Computed values

According to DFT-LDA, KNaTeBrCl₅ [P1] (remark: doubtful: it includes the strain energy of another functional's geometry) has a ΔH_mix relative to KNaTeBr₆ (P312) and KNaTeCl₆ (P312) of -0.789 meV/atom.